Compound & Space group & Theory & Result \\
\hline
Ag$_{3}$GeSe$_{2}$S$_{2}$ & #5 & r2SCAN & mean Bader basin volume (Ag) 22.3 Å³; mean Bader basin volume (Ge) 14.8 Å³; mean Bader basin volume (Se) 29.5 Å³; mean Bader basin volume (S) 25.4 Å³ \\
dysprosium iron silicide (DyFeSi) & #129 & r2SCAN & mean Bader basin volume (Dy) 18.1 Å³; mean Bader basin volume (Fe) 13.3 Å³; mean Bader basin volume (Si) 22.6 Å³ \\
La2Ru & Pnma & r2SCAN & mean Bader basin volume (La) 31.3 Å³; mean Bader basin volume (Ru) 33.6 Å³ \\
KHgAsSe3 & P21/m & r2SCAN+rVV10 & mean Bader basin volume (K) 21.5 Å³; mean Bader basin volume (Hg) 23.8 Å³; mean Bader basin volume (As) 18.5 Å³; mean Bader basin volume (Se) 32.6 Å³ \\
hafnium antimonide (HfSb) & #63 & r2SCAN & mean Bader basin volume (Hf) 17.0 Å³; mean Bader basin volume (Sb) 28.9 Å³ \\
PtAg$_{4}$Au intermetallic & #12 & r2SCAN & mean Bader basin volume (Pt) 19.2 Å³; mean Bader basin volume (Ag) 15.8 Å³; mean Bader basin volume (Au) 19.0 Å³ \\
Zr$_{6}$CoRh intermetallic & #139 & r2SCAN & mean Bader basin volume (Zr) 19.5 Å³; mean Bader basin volume (Co) 19.0 Å³; mean Bader basin volume (Rh) 24.2 Å³ \\
Ti2Ru3Ga & P4/mmm & r2SCAN & mean Bader basin volume (Ti) 9.0 Å³; mean Bader basin volume (Ru) 18.4 Å³; mean Bader basin volume (Ga) 11.6 Å³ \\
molybdenum nitride (MoN$_{2}$) & #194 & r2SCAN & mean Bader basin volume (Mo) 10.8 Å³; mean Bader basin volume (N) 8.8 Å³ \\
InTi$_{4}$N$_{2}$S & #187 & r2SCAN & mean Bader basin volume (In) 25.6 Å³; mean Bader basin volume (Ti) 9.5 Å³; mean Bader basin volume (N) 12.0 Å³; mean Bader basin volume (S) 18.3 Å³ \\
barium yttrium palladium oxide (Ba$_{3}$YPd$_{2}$O$_{9}$) & #164 & r2SCAN & mean Bader basin volume (Ba) 21.9 Å³; mean Bader basin volume (Y) 11.6 Å³; mean Bader basin volume (Pd) 10.4 Å³; mean Bader basin volume (O) 12.5 Å³ \\
V-phase Mg$_{2}$Cu$_{6}$Al$_{5}$ & - & r2SCAN & mean Bader basin volume (Mg) 6.0 Å³; mean Bader basin volume (Cu) 19.9 Å³; mean Bader basin volume (Al) 10.5 Å³ \\
W$_{2}$Fe$_{5}$SiB$_{2}$ & #127 & r2SCAN & mean Bader basin volume (W) 13.3 Å³; mean Bader basin volume (Fe) 10.0 Å³; mean Bader basin volume (Si) 10.9 Å³; mean Bader basin volume (B) 7.5 Å³ \\
C18H14O & P-1 & r2SCAN+rVV10 & mean Bader basin volume (C) 10.1 Å³; mean Bader basin volume (H) 6.6 Å³; mean Bader basin volume (O) 18.7 Å³ \\
Mg$_{3}$In$_{2}$Sn intermetallic & #65 & r2SCAN & mean Bader basin volume (Mg) 8.1 Å³; mean Bader basin volume (In) 37.1 Å³; mean Bader basin volume (Sn) 41.4 Å³ \\
cobalt tungsten chloride (CoW$_{2}$Cl$_{10}$) & #9 & r2SCAN+U+rVV10 & mean Bader basin volume (Co) 10.5 Å³; mean Bader basin volume (W) 13.2 Å³; mean Bader basin volume (Cl) 27.9 Å³ \\
silver indium chloride (Ag$_{3}$InCl$_{8}$) & #12 & r2SCAN+rVV10 & mean Bader basin volume (Ag) 17.6 Å³; mean Bader basin volume (In) 13.6 Å³; mean Bader basin volume (Cl) 27.7 Å³ \\
C$_{8}$H$_{3}$Cl$_{2}$CuNO$_{4}$ & #14 & r2SCAN+rVV10 & mean Bader basin volume (Cu) 10.1 Å³; mean Bader basin volume (C) 8.4 Å³; mean Bader basin volume (O) 15.1 Å³; mean Bader basin volume (N) 20.8 Å³; mean Bader basin volume (H) 5.7 Å³; mean Bader basin volume (Cl) 30.0 Å³ \\
scandium manganese tin germanide (ScMn$_{6}$Sn$_{2}$Ge$_{4}$) & #191 & r2SCAN & mean Bader basin volume (Sc) 11.1 Å³; mean Bader basin volume (Mn) 12.2 Å³; mean Bader basin volume (Sn) 19.7 Å³; mean Bader basin volume (Ge) 19.1 Å³ \\
H$_{3}$PO$_{3}$ & #33 & r2SCAN+rVV10 & mean Bader basin volume (H) 3.8 Å³; mean Bader basin volume (P) 3.8 Å³; mean Bader basin volume (O) 17.9 Å³ \\
LaPdAl3 & I-4m2 & r2SCAN & mean Bader basin volume (La) 23.0 Å³; mean Bader basin volume (Pd) 27.2 Å³; mean Bader basin volume (Al) 17.2 Å³ \\
HfWB2 & Amm2 & r2SCAN & mean Bader basin volume (Hf) 11.6 Å³; mean Bader basin volume (W) 15.3 Å³; mean Bader basin volume (B) 9.3 Å³ \\
cesium barium lead fluoride (Cs$_{3}$BaPb$_{2}$F$_{9}$) & #164 & r2SCAN & mean Bader basin volume (Cs) 39.0 Å³; mean Bader basin volume (Ba) 24.9 Å³; mean Bader basin volume (Pb) 21.1 Å³; mean Bader basin volume (F) 18.8 Å³ \\
La$_{2}$OI$_{3}$ & #12 & r2SCAN+rVV10 & mean Bader basin volume (La) 23.2 Å³; mean Bader basin volume (O) 15.1 Å³; mean Bader basin volume (I) 46.2 Å³ \\
La$_{4}$Ni$_{3}$Pb$_{4}$ intermetallic & #146 & r2SCAN & mean Bader basin volume (La) 25.8 Å³; mean Bader basin volume (Ni) 18.8 Å³; mean Bader basin volume (Pb) 33.0 Å³ \\
C$_{14}$H$_{28}$CdN$_{2}$O$_{12}$S$_{2}$ & #2 & r2SCAN+rVV10 & mean Bader basin volume (N) 13.0 Å³; mean Bader basin volume (H) 4.4 Å³; mean Bader basin volume (Cd) 14.7 Å³; mean Bader basin volume (C) 11.1 Å³; mean Bader basin volume (O) 17.8 Å³; mean Bader basin volume (S) 3.6 Å³ \\
Y(SeO$_{4}$)Cl & #12 & r2SCAN & mean Bader basin volume (Y) 12.5 Å³; mean Bader basin volume (Se) 8.1 Å³; mean Bader basin volume (Cl) 28.9 Å³; mean Bader basin volume (O) 15.4 Å³ \\
Ti$_{6}$VRu$_{5}$ intermetallic & #71 & r2SCAN & mean Bader basin volume (Ti) 9.5 Å³; mean Bader basin volume (V) 13.5 Å³; mean Bader basin volume (Ru) 20.9 Å³ \\
Ca$_{2}$PtAl$_{3}$ intermetallic & #194 & r2SCAN & mean Bader basin volume (Ca) 13.8 Å³; mean Bader basin volume (Pt) 37.5 Å³; mean Bader basin volume (Al) 17.8 Å³ \\
yttrium cobalt germanide (YCo$_{2}$Ge$_{4}$) & #62 & r2SCAN & mean Bader basin volume (Y) 14.2 Å³; mean Bader basin volume (Co) 13.2 Å³; mean Bader basin volume (Ge) 17.0 Å³ \\
C7H16ClNO4 & P21 & r2SCAN+rVV10 & mean Bader basin volume (C) 6.8 Å³; mean Bader basin volume (H) 4.7 Å³; mean Bader basin volume (O) 16.1 Å³; mean Bader basin volume (N) 10.4 Å³; mean Bader basin volume (Cl) 33.8 Å³ \\
CrN$_{6}$H$_{18}$I$_{7}$ & #12 & r2SCAN+U+rVV10 & mean Bader basin volume (Cr) 8.4 Å³; mean Bader basin volume (N) 14.3 Å³; mean Bader basin volume (H) 3.7 Å³; mean Bader basin volume (I) 47.8 Å³ \\